DFT results

With r2SCAN, we obtain for cubic Laves phase LuCo2 in Fd-3m (non-spin-polarized) a shear modulus μ of 61.7 GPa and an E of 164 GPa.
With Boltzmann equation in r2SCAN, we obtain for IrPSe in P213 (temperature: 300) an average lattice thermal conductivity at 300 K (r2SCAN) of 39.4 W/(m·K), a lattice thermal conductivity along the least conductive direction at 300 K (BTE, r2SCAN) of 39.44 W/(m·K), a ratio of maximum to minimum directional lattice thermal conductivity at 300 K from the Boltzmann transport equation with the r2SCAN functional of 1.00, a mean relative phonon linewidth at 300 K (BTE, r2SCAN) of 0.19 % and a Wigner coherence term as a fraction of the total lattice thermal conductivity at 300 K (r2SCAN, Boltzmann transport) of 0.15 %.
With r2SCAN, we obtain for rhombohedral Cu3 Ge1 Mg2 in R-3m an ω_log (r2SCAN) of 17.0 meV and a λ⟨ω²⟩ (r2SCAN) of 107 meV².
Calculations on Cu2In2Se3S in C2 with a fit to the RPA's screening (on r2SCAN's bands) yield a range-separation parameter μ of 1.19 Å⁻¹.
Calculations on rhombohedral tin hexaselenohypodiphosphate in R-3 with HSE06 yield a formation energy of -0.26 eV/atom.
With perturbation theory (r2SCAN), we obtain for pyrite-type zinc diselenide (temperature: 900, bands: hse06, carriers: electrons, doping: 19) a high-frequency dielectric constant used as input to AMSET of 10.2.
Calculations on rhombohedral Ge2 I2 Te1 in R-3m with HSE06+D3 yield a formation energy of -0.20 eV/atom.
Calculations on TlSe in I4/mmm with r2SCAN yield a net magnetization of 0.00 Bohr magnetons per atom.
With r2SCAN, we obtain for orthorhombic B7 Be1 Zr4 in Cmm2 a ρ(300 K) for 8 nm × 8 nm wire (r2SCAN, SOC-corrected where applicable) of 23.5 μΩ-cm, a Drude relaxation time at 300 K (r2SCAN, with any spin-orbit correction) of 28.7 fs, a r2SCAN Ziman electron-phonon resistivity at 77 K, SOC-corrected where applicable of 0.37 μΩ-cm, an ωp (r2SCAN + SOC correction, if any) of 4.91 eV, a relative temperature coefficient of the electron-phonon resistivity, d(ln ρ)/dT, at 300 K of 0.504 % per K and a r2SCAN electrical resistivity anisotropy ratio (max/min, including any SOC correction) of 1.20.
With r2SCAN+DMFT at 600 K, we obtain for rhombohedral B1 O3 W1 in R-3c (double counting: following, kelvin: 600) a percentage of magnetic-ion-derived states at the poorer edge of the DMFT gap Eg, reported as 0 if Eg is zero or set by a wide band of 86 %.
Calculations on trigonal Cu2 Li5 Si2(0001) surface in P-3m1 with r2SCAN yield a work function φ of 2.62 eV.
With r2SCAN, we obtain for tetragonal Ir1 O6 Sb1 Ti1 in P42nm a formation energy of -1.90 eV/atom.
Calculations on sulvanite-type copper vanadium telluride in P-43m (temperature: 600, bands: hse06, carriers: holes, doping: 19) with perturbation theory (r2SCAN) yield a high-frequency dielectric constant used as input to AMSET of 10.1.
Calculations on the (0001) surface of K6LiCoTa4O12F6 in P-3m1 (no spin) with r2SCAN+rVV10 yield a γ_surf of 0.60 J/m².
With r2SCAN, we obtain for triclinic Hf2 N2 O1 in P1 an electronic dielectric constant of 6.48, a minimum optical vibrational frequency of 96 cm-1 and a highest zone-centre phonon wavenumber with the longitudinal-optical (LO) correction of 802 cm-1.
With HSE06, we obtain for cubic La1 Li3 O12 Ta2 Ti2 in Pn-3 a cell volume per atom of 10.7 A^3/atom.